formula & case & theory & remark & electron transfer to the electrode from the defect (QTAIM/Bader), number of electrons & Bader partial charge of N [e] \\
\hline
N_O in the TiN(001)–m-HfO$_{2}$(010)–TiN(001) capacitor stack & 2.1 angstrom from the electrode's outer atomic plane at interface no. 1, bonding partners 3 Hf and 1 Ti, 9.4×10¹³ per square centimetre & LAK & one site in one model; includes another atom's leaving its site & -0.39 & -1.62 \\